Calculated properties

Crystal & Space group & System & Method & Remark & Formation energy [eV] \\
\hline
La14YAl & P4/mmm & neutral Al-on-La antisite defect (Al_{La}) (site 1 of 5), relative to the pure elements, supercell of 32 atoms & r²SCAN & - & -0.59 \\
NiCu2 & P-3m1 & neutral Cu-on-Ni antisite defect (Cu_{Ni}), supercell size: 27 atoms, chemical potential limit: Cu-rich & r²SCAN & - & -0.02 \\
Hf2FeIr2CoGa2 & P-4m2 & neutral Co-site vacancy (V_{Co}), relative to the pure elements, supercell of 32 atoms & N12 & doubtful: it includes the strain energy of another functional's geometry & 0.78 \\
MnMoP2 & P6_3/mmc & neutral Mn-on-P antisite defect (Mn_{P}), relative to the pure elements, supercell of 32 atoms & GGA-PBEsol & - & 2.55 \\
In3AlAsSb3 & C2 & neutral Al-on-As antisite defect (Al_{As}), relative to the pure elements, supercell of 48 atoms & HSE06 & doubtful: it includes the strain energy of another functional's geometry & 2.43 \\
NbGaF6 & P312 & neutral Ga self-interstitial (Ga_{i}), relative to the pure elements, supercell of 24 atoms & SevenNet-0 (machine-learned potential) & doubtful: it relaxed to a cell whose proportions differ from the given one's by over 8% & -0.01 \\
Ti3Sb & I4/mmm & neutral interstitial O (O_{i}), supercell size: 36 atoms, chemical potential limit: Ti-rich & HSE06 & doubtful: it includes the strain energy of another functional's geometry & -4.78 \\
Ti2Mo2S7Te & P3m1 & neutral Mo-on-Ti antisite defect (Mo_{Ti}) (6-fold site), relative to the pure elements, supercell of 36 atoms & HSE06+D3(BJ) & doubtful: it includes the strain energy of another functional's geometry & 2.00 \\
SrPd2GeP & I4mm & neutral P-on-Pd antisite, 25-atom cell, from the pure elements & r²SCAN & - & 1.73 \\
Hf8Ga2C3N3 & P-3m1 & neutral C interstitial, 48-atom cell, from the pure elements & r²SCAN+D3(BJ)-ATM & - & 2.01 \\
TiSi2NbC4 & P3m1 & neutral Nb-on-Ti antisite, 32-atom cell, from the pure elements & HSE06 & doubtful: it includes the strain energy of another functional's geometry & 1.05 \\
Ti2CoNi2Si4 & P3m1 & neutral Ni-site vacancy (V_{Ni}) (next to 5 Si and 3 Ti), relative to the pure elements, supercell of 36 atoms & LDA & doubtful: it includes the strain energy of another functional's geometry & 2.50 \\
Mg4Bi3 & I-43d & neutral Bi self-interstitial (Bi_{i}), supercell size: 28 atoms, chemical potential limit: Bi-rich & r²SCAN & - & 1.20 \\
Ru2PtGa3 & P4/mmm & neutral Pt-site vacancy (V_{Pt}), relative to the pure elements, supercell of 24 atoms & PET-OMAD-S (machine-learned potential) & - & 1.15 \\
Mg3S2Se & Cc & neutral S-site vacancy (V_{S}) (site 2 of 2), relative to the pure elements, supercell of 48 atoms & WC & doubtful: it includes the strain energy of another functional's geometry & 4.14 \\
NiAg2Al4 & I4mm & neutral Ni-on-Ag antisite (site 2 of 2), 35-atom cell, from the pure elements & r²SCAN & - & -0.69 \\
Cd3S2Se & P6_3mc & neutral interstitial F (F_{i}), relative to the pure elements, supercell of 36 atoms & PBEsol+D3(BJ) & doubtful: it includes the strain energy of another functional's geometry & -1.73 \\
YRhAl4Ge2 & R-3m & neutral Rh-on-Ge antisite defect (Rh_{Ge}), relative to the pure elements, supercell of 32 atoms & PET-OMAD-S (machine-learned potential) & - & 0.37 \\
MgAg2SiS4 & I-42m & neutral Mg-on-Si antisite defect (Mg_{Si}), relative to the pure elements, supercell of 32 atoms & PET-OMat-S+D3(BJ) (machine-learned potential) & - & 0.80 \\
Ti4GeSb7 & Pm & neutral Ti vacancy (site 4 of 4), 24-atom cell, from the pure elements & MACE-MPA-0 (machine-learned potential) & - & 1.95 \\
Ga3BAs4 & P1 & neutral As-site vacancy (V_{As}) (site 1 of 4), relative to the pure elements, supercell of 32 atoms & LDA & doubtful: it includes the strain energy of another functional's geometry & 2.90 \\
Ag2Al5 & I4/mmm & neutral Al vacancy (next to 8 Ag and 4 Al), 35-atom cell, Ag-rich & GGA-PBEsol & doubtful & 0.20 \\
La3Pt2Si4 & C2/m & neutral La-on-Pt antisite, 27-atom cell, from the pure elements & OFR2 & doubtful: it includes the strain energy of another functional's geometry & 3.52 \\
CsPbIrH6 & P3m1 & neutral Pb-site vacancy (V_{Pb}), relative to the pure elements, supercell of 72 atoms & AM05 & doubtful: it includes the strain energy of another functional's geometry & 1.81 \\